First-principles data

Pt3Sn4(001) surface in C2/m, 10.8 Å thick by r2SCAN+SOC -> E_vac − EF 4.60 eV
Y3PtPd2Sn3(10-10) surface in P-62m, 12.9 Å thick by HSEsol -> E_vac − EF 3.17 eV